{"formula": "monoclinic Cs5AgSeS2", "sg": "Cm, no. 8", "xc": "PBEsol+D3", "remark": "doubtful: it includes the strain energy of another functional's geometry", "E_mix (ref. Cs5AgSe3 and Cs5AgS3, both P31m) [meV per atom]": -2.698}